First-principles data

According to HSE06 hybrid DFT, Al on Hf's site next to a vacancy of O in HfO2 (Pca21) (charge +2, spin 1/2, on the O site with 4 Hf at a mean 2.18 Å, about C1 symmetry, nucleus: Hf with 7 O at 2.01 to 2.32 Å, 2.32 Å from the atom with the most spin) (remark: the electron may be partly the host's own; the isotropic part lacks core polarization) has a ¹⁷⁷Hf A-tensor eigenvalue of smallest magnitude of -6.49 MHz, a hafnium-177 hyperfine interaction tensor eigenvalue with the middle absolute value of -7.12 MHz and a ¹⁷⁷Hf HFC principal value Aii (greatest in magnitude) of -7.54 MHz.